DFT results

| Compound | Space group | Case | Method | Density of states within about 0.4 eV of the Fermi level [states/eV per atom] |
|---|---|---|---|---|
| RuIrCu2Al8 | P422 | neutral Ir vacancy, 48-atom cell | LDA | 0.421 |
| ScHf3Ir12 | P4/mmm | - | HISS | 0.520 |
| BaAg2BiP | P4/nmm | Mg(Ag) defect (4-fold site), 1 out of 16 | r²SCAN | 0.204 |
| Mg3YCu8 | P1 | neutral V(Mg) defect (next to 12 Cu, 1 Mg and 3 Y), 36 atoms/cell | GGA-PBEsol | 0.467 |